formula; space group; case; functional; result
ordered As2S1.5Te1.5; #12; -; r²SCAN+rVV10; mean first-shell distance at the As site 2.670 angstrom
TlInS3; #160; (0001) plane strained biaxially by +2%; PBE+D3(BJ); εzz (z normal to the (0001) plane) -2.304 %
In3GaAl3P7; #160; -; MACE-MPA-0 (machine-learned potential); lowest zone-center optical phonon frequency (negative if imaginary) 36.45 cm⁻¹
AlGaB2As4; #111; using the AlGaB2P4 cell parameters; SCAN; calculated energy band gap 0.66 eV
Ba2ZrSnO6; Fm-3m; -; DFT (PBEsol); formation enthalpy -2.81 eV/atom
ordered Cd0.6Zn0.4O; #166; -; DFT-LDA; mean density of states in a window of roughly ±0.2 eV centred on EF 0.016 states/eV per atom
ZnSiO3; #12; -; DFT (PBE); "min. Zn–1NN distance 1.918 angstrom; largest Zn–ligand distance in the first coordination shell 2.034 angstrom"
LiAg3I4; #12; -; DFT (PBE); "hole effective mass (harmonic mean over directions) 0.539 m_e; VRH shear modulus G 11.85 GPa; Hill Young's modulus EH 31.52 GPa"